DFT results

## titanium disilicide (TiSi$_2$) (space group Fddd), 0.2 at.% excess Si, with a the shortest axis and c the longest
RPBE + transition-state theory with r2SCAN vibrations results
remark: the same calculation in r2SCAN missed its lab check on diffusion in compounds; leaves out a mechanism that could be faster; a lower path may exist
activation energy for net-transport (not tracer) diffusion of Ti along the b axis at 300 °C: 4.00 eV
log₁₀(D$_b$ / cm² s⁻¹) for net Ti transport at 100 °C (non-tracer): -56.1
log₁₀(D$_b$ / cm² s⁻¹) for net Ti transport at 300 °C (non-tracer): -37.2
log₁₀(D$_b$ / cm² s⁻¹) for net Ti transport at 400 °C (non-tracer): -32.0

## Al2 Ti1 (space group Cmmm), 0.2 at.% excess Ti, with the a axis shorter than b
RPBE + transition-state theory with r2SCAN vibrations results
remark: the same calculation in r2SCAN missed its lab check on diffusion in compounds; a lower path may exist
activation energy for net-transport (not tracer) diffusion of Ti along the b axis at 300 °C: 2.77 eV
log₁₀(D$_b$ / cm² s⁻¹) for net Ti transport at 100 °C (non-tracer): -41.1
log₁₀(D$_b$ / cm² s⁻¹) for net Ti transport at 300 °C (non-tracer): -28.0
log₁₀(D$_b$ / cm² s⁻¹) for net Ti transport at 400 °C (non-tracer): -24.4